r²SCAN+rVV10 predicts that Gd-doped tetragonal (P42/nmc) Hf₀.₂₅Zr₀.₇₅O₂ with Gd on 6.25% of cation sites and compensating vacancies on 1.56% of O sites (stress-free, one quasi-random Zr23Hf7Gd2O63 cell) has an average Bader charge of Gd of 2.22 e, an average Bader charge of Zr of 2.69 e, an average Bader charge of Hf of 2.73 e and an average Bader charge of O of -1.36 e.

r²SCAN+rVV10 predicts that tetragonal (P42/nmc) Hf₀.₅Zr₀.₅O₂:Gd,F with Gd at a cation-site fraction of 12.5% and F at an anion-site fraction of 6.25% (stress-free, one quasi-random Hf14Zr14Gd4O60F4 cell) has an average Bader charge of Gd of 2.22 e, an average Bader charge of Hf of 2.74 e, an average Bader charge of Zr of 2.70 e, an average Bader charge of O of -1.36 e and an average Bader charge of F of -0.81 e.